When a surface Hf atom (bonded to 3 O and 3 F, and to S of the adsorbate; 2.7 Å below the adsorbate-free surface's top heavy atom) beside intact adsorbed EtSH on amorphous HfO2 with 6.7 F per nm² (coverage 0.84 per nm²) is calculated with r2SCAN ΔSCF on r2SCAN+rVV10 geometries (remark: its lab check passed, but had no case like this; one small patch, and a learned potential made the glass; the surface is metastable, as it has a lower form; less sure for a transition metal in a compound), the Hf 4f7/2 binding energy shift relative to the substrate peak is 0.62 eV, the Hf 4f7/2 CLS in the initial-state approximation, relative to the substrate peak is 0.53 eV and the final-state contribution to the Hf 4f7/2 core-level shift relative to the substrate peak is 0.09 eV.
When Mg on Si's site next to Si on N's site in beta-Si3N4 (space group P63/m) (charge 0, spin 1/2, on the N site with 3 Si at a mean 1.73 Å, about Cs symmetry, nucleus: Mg with 3 N at 2.12 to 2.18 Å and 1 Si at 2.45 Å, part of the defect, 2.53 Å from the atom with the most spin) is calculated with hybrid DFT (HSE06) (remark: the isotropic part lacks core polarization), the smallest-magnitude principal value of the ²⁵Mg hyperfine tensor is -2.71 MHz, the ²⁵Mg HFC principal component Aii (middle in magnitude) is 7.14 MHz and the principal value of A(²⁵Mg) with the greatest magnitude is 7.90 MHz.
When an Al atom (bonded to 1 H at 1.73 Å and 4 N at 1.93 to 1.97 Å; bonded to the added H; 4.0 Å into the Al0.25Ga0.75N from the interface at the N face (000-1) of Al0.25Ga0.75N) at interstitial H (charge -1; 4.5 Å into the Al0.25Ga0.75N from the interface at the N face (000-1) of Al0.25Ga0.75N) in a stack of slab of Al0.25Ga0.75N with SiO2-covered polar faces is calculated with hybrid DFT (HSE06) (remark: one small model of the interface), the ground-state intrinsic atomic orbital (IAO) charge on the aluminum atom is 1.03 e.
We ran r2SCAN-D4/SMD//B3LYP-D4 on the aqueous cleavage of the Si-As bond of SiF3-AsH2 (a cluster model of arsenic-doped silicon) by F⁻ (3 further explicit waters, etchant at 1 mol/L, associative path) (remark: this method missed its lab check; no saddle was found, so a constrained structure stands in for it) and found that its Gibbs energy of activation Δ‡G for TS1 measured from the isolated reactants (formation of the Si-F bond, 25 °C) is 29.2 kJ mol⁻¹.
We ran r2SCAN+rVV10 on a surface O atom (bonded to 2 Al, and to Si of the adsorbate; 2.0 Å below the adsorbate-free surface's top heavy atom) beside the adsorbed product of the step O-H* + SiH(NMe2)3 → O-SiH(NMe2)2* + HNMe2 on chlorinated (0001) surface of α-Al2O3 carrying 5.1 terminal (singly bonded) Cl and 5.1 bridging OH per nm² (coverage 0.73 per nm²) (remark: the product may have lower forms) and found that its shortest O–Al bond length is 1.83 angstrom, its longest O–Al bond length is 2.21 angstrom and its surface–adsorbate O–Si bond length is 1.68 angstrom.
We ran r2SCAN on HSE06 geometries on a Ru substitutional on Zr in monoclinic zirconium dioxide (space group P21/c) (charge +2, spin 1, about C1 symmetry, nucleus: O with 1 Ru at 1.99 Å and 2 Zr at 2.12 to 2.13 Å, 1.99 Å from the atom with the most spin) (remark: the ground state is unsure) and found that its e²qQ/h for ¹⁷O is -6.05 MHz and its site spin magnetisation (Voronoi-cell integration) is 0.045 electrons.
When gaseous GeClI2 (name: chlorodiiodogermyl radical) is calculated with binary-encounter-Bethe (BEB) theory on G0W0 levels//ωB97X-D3(BJ) (remark: this method missed its lab check), the σ_max (total electron-impact ionization) is 18.0 Å².
We ran RPBE on r2SCAN geometries on Be diffusion by exchange with a vacancy in TaC (tantalum carbide) (space group Fm-3m) (on Ta's site, paired with a vacancy of Ta) (remark: not checked against measurements; the lowest pair isn't fully relaxed) and found that its vacancy–solute binding energy, positive for attraction is -0.09 eV.
When a Ca monovacancy complexed with a F interstitial in alpha-calcium fluoride (in its lowest form at each charge) is calculated with hybrid DFT (HSE06) (remark: the supercell may bias an open shell's anisotropy; not checked against measurements), the min. slope of formation energy vs. (001) biaxial tensile strain across orientational variants of the defect, charge 0 is -143 meV/%, the biaxial strain coefficient of the defect formation energy ((001) plane, tensile positive), highest value over all orientations, charge state 0 is -78 meV/%, the dE_f/dε for uniaxial stress ∥ [110] (ε > 0 in tension, q = 0, min. over orientations) is -52 meV/% and the strain sensitivity of the defect formation energy under [110] uniaxial tensile stress, signed maximum over orientations (q = 0) is -1 meV/%.
We ran DFT (r2SCAN) on Pt on Al's site in wurtzite AlN (space group P63mc) (net spin 3 μB at charge 0 and 2 μB at charge -1) (remark: this method missed its lab check) and found that its (-/0) CTL above the VBM is 2.38 eV and its (-/0) CTL below the CBM is 2.53 eV.
We ran LAK on r2SCAN geometries on a Zn atom (bonded to 4 O; 2.47 Å from the defect) at interstitial H (charge -1; as a hydroxyl; nearest metals Zn at 2.2 Å, Zn at 2.4 Å, Zn at 2.5 Å, In at 3.0 Å and In at 3.1 Å) in amorphous In-Ga-Zn oxide (In:Ga:Zn = 3:2:1) (remark: such values missed their lab check; a learned potential made the glass; the structure isn't a minimum in HSE06; it may ionize in a larger cell; metals trap two of the electrons, and in HSE06 such forms are almost never as stable as charge +1) and found that its C_Q(⁶⁷Zn) is 37.5 MHz.
When Sc on Hf's site next to interstitial H in HfZrO4 (space group Pc) (polar orthorhombic phase, Hf and Zr in alternate (001) planes, charge +1, spin 1/2, about C1 symmetry, nucleus: Zr with 7 O at 2.02 to 2.28 Å, 2.28 Å from the atom with the most spin) is calculated with hybrid DFT (HSE06) (remark: the isotropic part is numerically unsure by about 3 MHz; the isotropic part lacks core polarization), the isotropic component of the ⁹¹Zr hyperfine tensor is 7.73 MHz.
We ran r2SCAN+rVV10 on a surface O atom (bonded to Si, and to Sb of the adsorbate; accepting an H bond from O; 0.7 Å below the adsorbate-free surface's top heavy atom; one of 2 alike) beside the adsorbed product of the step O-H* + O-Sb(NMe2)2* → (O)2Sb(NMe2)* + HNMe2 (earlier: Sb(NMe2)3 binds at O-H and loses NMe2 as HNMe2) on amorphous SiO2 with 4.1 OH per nm² (coverage 0.69 per nm²) (remark: one small patch, and a learned potential made the glass; the surface is metastable, as it has a lower form; the product may have lower forms) and found that its r(O-Si) is 1.61 angstrom, its surface–adsorbate O–Sb bond length is 2.03 angstrom and its H···acceptor distance of the hydrogen bond accepted from O is 1.76 angstrom.
When CoCl2 + Si2H6 → Co(SiH3)Cl + SiH3Cl (silylation, gas phase) is calculated with PW6B95-D3(BJ)//ωB97X-D3(BJ) (remark: not checked against measurements), the H(products) − H(reactants) at 298 K is 53.3 kJ mol⁻¹.
We ran rev-vdW-DF2//r2SCAN+rVV10 on the etch step *TaF3 + *F → TaF4(g) (the Ta is an adatom, and takes F from the terrace) on Ta(110) with 0.8×10¹⁴ cm⁻² F adsorbed on the terrace (1.23 nm² cell) (remark: not checked against measurements; a higher saddle may lie on the way; its electronic state is in doubt) and found that its activation energy Ea is 0.45 eV.
We ran B3LYP-D4/C-PCM with 12 explicit outer waters on aqueous [TiO(C6H5O3)(OH)3]²⁻ (octahedral, singlet, ligand bound by 1 carbonyl O and 1 phenolic O; ligand, in any protonation state: maltolate) and found that its d_mean(Ti–O_phenolic) is 2.051 angstrom, its average titanium–carbonyl O bond length is 2.641 angstrom, its mean bond length ⟨Ti–O_oxo⟩ is 1.697 angstrom, its d_avg(Ti–OH) is 1.985 angstrom, its number of H-bonds donated to outer-shell waters is 1 and its number of solute–outer water hydrogen bonds with the solute as acceptor is 9.